Computed values

| Formula | Space group | Case | Theory | ΔE$_{sub}$ [eV] |
|---|---|---|---|---|
| triclinic ordered GaTe$_{0.375}$Se$_{0.5}$S$_{0.125}$ | P1 | Br dopant on a Te site (BrTe) (site 1 of 3), substitution level 1/6 | SevenNet-l3i5+D3(BJ) (machine-learned potential) | -0.51 |